Simulation summary

PBEsol+DMFT predicts that CuO (space group P42/mmc) has a largest screened d-shell local moment in the paramagnetic phase of 0.829 Bohr magnetons and a largest unscreened (instantaneous) d-shell local moment of 0.936 Bohr magnetons. DFT (PBEsol) gives BaLaKF6 (space group P3) (remark: without LO-TO splitting) an ω_max(Γ) of 387 cm^-1. DFT (r2SCAN) predicts that W (uniaxially strained by +1.5% along [110]) has a resistivity ρ at 300 K of 5.2 μΩ·cm. When unstrained W (Im-3m) is measured, the resistivity is 5.5 μΩ cm (293 K). DFT (PBEsol) gives GaAlN2 (space group I-42d) (+2.4% biaxial strain in the (100) plane) a calculated min. direct gap of 2.578 eV. hybrid DFT (HSE06) predicts that Fe4TiSc (space group F-43m) (remark: doubtful) has an electronic density of states near the Fermi level (within about 0.4 eV) of 0.202 states/eV per atom, a spin polarization P close to the Fermi level of 18.90 % and a maximum atom-resolved spin moment of 2.753 Bohr magnetons. GLLB-SC gives Zn4Hg2S3Se3 (space group P3m1) (uniaxially strained by -2% along [0001]) a calculated band gap E_g of 1.37 eV. DFT (r2SCAN) gives TiHfCN (space group Pmma) a resistivity ρ at 300 K of 53.1 μΩ·cm. rev-vdW-DF2 predicts that ordered WSe0.25Te1.75 (space group Cm) has an atomic volume of 25.9 A^3/atom.